DFT results

HSE06 gives BaBi2O6 (P-31m, #162) an enthalpy of formation of -1.32 eV per atom.
SG4 predicts that Ca2Mg5Y (I4/mmm) has a density of states N(E) averaged over approximately E_F ± 0.4 eV of 0.715 states/eV per atom.
HSE06 gives 1T-tantalum disulphide (P-3m1, #164) a density of states N(E) averaged over approximately E_F ± 0.4 eV of 0.394 states/eV per atom.
r2SCAN+D3(BJ)-ATM gives a neutral molybdenum-site vacancy (15-fold site) in Mo10Si5P (C2, #5) (32 atoms per supercell) a density of states N(E) averaged over approximately E_F ± 0.4 eV of 0.598 states/eV per atom.
HSE06 predicts that CaLa3Pt8 (R3m, #160) has a density of states N(E) averaged over approximately E_F ± 0.4 eV of 0.429 states/eV per atom.
rev-vdW-DF2 predicts that a dicobalt germanide(001) slab (P4/nmm, #129) (11.7-Å-thick slab) has an electron work function of 4.79 eV.
PBEsol predicts that As substituting for N in Ca4N2ClI (R-3m) (1 in 8) has a calculated largest spacing between adjacent energy levels near the Fermi level of 1.649 eV and a calculated highest occupied to lowest unoccupied eigenvalue gap of 1.649 eV.
r2SCAN predicts that a neutral magnesium-on-palladium antisite defect in MgLaPdSi2 (I-4m2, #119) (vs. pure elements, 25 atoms/cell) has an E_form of 1.65 eV.